Cu<sub>Mo</sub> in Mo<sub>3</sub>Al<sub>2</sub>C (P4<sub>1</sub>32, No. 213) (1 out of 12) was studied in LDA, where its DOS within ~0.4 eV of E<sub>F</sub> equals 0.561 states/eV per atom.